Computed values

At the r2SCAN-L level, HfNb₂Mo₃N₆ (P312) shows a density of states within about 0.4 eV of the Fermi level of 0.388 states/eV per atom.

At the SG4 level, NaAgHgSiSeTe₃ (P1) shows a volume of 28.8 Å³ per atom.

According to HSE, CuZr₂As₃ (P-4m2) (remark: without LO-TO splitting) has a top optical phonon of 258 cm⁻¹.

According to BLYP, Sr2FeO2F2 (I4/mmm) has a computed band gap of 0.00 eV.

According to r²SCAN, BaCa₂Al (P4/mmm) (at the lattice parameters of BaCa₂Mg) has a mean Fermi velocity of 3.441 10⁵ m/s, a Drude plasma energy (mean over directions) of 3.670 eV, a Drude plasma energy (in the basal plane) of 3.744 eV, a Drude plasma energy (along c) of 3.517 eV, a resistivity times mean free path, ρλ (mean over directions) of 16.98 10⁻¹⁶ Ω m² and a resistivity times mean free path, ρλ (in the basal plane) of 17.27 10⁻¹⁶ Ω m².

According to GGA-PBEsol, Zr₃Ti₂Zn (P4/mmm) has a density of states within about 0.2 eV of the Fermi level of 1.326 states/eV per atom, a shear modulus (Hill average) of 32.10 GPa, a Young's modulus (Hill average) of 87.28 GPa, an elastic constant C11 of 144.1 GPa, an elastic constant C12 of 64.11 GPa and an elastic constant C13 of 98.80 GPa.

According to PET-OMat-S (machine-learned potential), BaMnGe (P4/nmm) (ε_biax = -3% in the (100) plane, all other strains zero) (remark: without LO-TO splitting) has a top optical phonon of 252 cm⁻¹.

According to HSE06+D3(BJ), CN₆O (Pnma) (external pressure of 2 GPa) has a computed smallest direct gap of 4.938 eV.

According to r²SCAN, MgCd4Hg3S8 (P3m1) has a hole mass (harmonic mean over directions) of 0.365 m_e.

According to r²SCAN, Pb3HgS2Se2 (R3m) has a computed band gap of 0.75 eV.

At the RPA@r2SCAN level, RbLi₂VO₄ (I-42m) shows an energy of formation of -2.34 eV per atom.

At the optB88-vdW level, anatase-type TaNO (ε_biax = -4.5% in the (001) plane, all other strains zero) shows a computed band gap of 1.69 eV. Experiment gives unstrained TaNO (phase not stated) a band gap of 2.4 eV (approximate).

According to TASK, MgZn₄SeTe₄ (R3m) has a hole mass (harmonic mean over directions) of 0.349 m_e.

According to GGA-PBEsol, SrAl₃Si (I4mm) (remark: doubtful) has a density of states within about 0.2 eV of the Fermi level of 0.368 states/eV per atom.

According to optB86b-vdW, VMnAl2 (F-43m) (-3% uniaxial strain along [110]) has a volume of 12.7 Å³ per atom.

At the WC level, CrAlGa₃ (R-3m) shows a computed band gap of 0.00 eV.

At the r²SCAN level, WPd₂ (Immm) (at the lattice parameters of NbPd₂) shows a density of states within about 0.2 eV of the Fermi level of 0.550 states/eV per atom and a mean Fermi velocity of 5.065 10⁵ m/s.

At the OFR2 level, NaSrAlH6 (F-43m) shows a volume of 10.9 Å³ per atom.

According to GGA-PBEsol, La2Al2S (R-3m) (on the lattice of La2Al2Se) has a resistivity at 300 K of 50.8 μΩ cm.

At the PBEsol+D3(BJ) level, Mg2Zn2S3Te (Cmmm) shows a density of states within about 0.2 eV of the Fermi level of 0.107 states/eV per atom.

At the r2SCAN+SOC level, Ta₃Cr (P4/mmm) (-1% isotropic strain within the (100) plane) shows a volume of 16.3 Å³ per atom.

According to HSE, In₃Al₂P₃As₂ (Imm2) (-1% isotropic strain within the (001) plane) has a lowest optical phonon at the zone centre (negative if imaginary) of 49.30 cm⁻¹.

According to GGA-PBEsol, pyrargyrite Ag₃SbS₃ has an energy of formation of -0.14 eV per atom. Experiment gives it a formation enthalpy of -141 kJ/mol (298 K, EMF).

At the TASK level, MgGa₂O₄ (Cmcm) shows a mean electron mass of 0.32 electron masses.